[PBEsol] Sb3AsS3 (space group R3m): calculated band gap = 1.43 eV
[PBE+rVV10L] WTiSe2Te2 (space group P3m1): energy of formation = -0.53 eV per atom
[PBEsol] LaNi2Ge2 (space group I4/mmm), uniaxial strain ε = +0.5% along [001]: density of states within about 0.2 eV of the Fermi level = 0.801 states/eV per atom, energy relative to the unstrained cell = 0.189 meV/atom, uniaxial stress, positive in tension = 0.502 GPa
[LDA] CsPbFBr2 (space group P4/mmm), uniaxial strain ε = -1.5% along [110]: lattice constant a = 5.894 Å, lattice constant c = 4.639 Å, density = 5.348 g/cm³, mean distance to the nearest neighbour = 2.857 Å, shortest distance from Br to its first shell of neighbours = 2.947 Å, longest distance from Br to its first shell of neighbours = 2.947 Å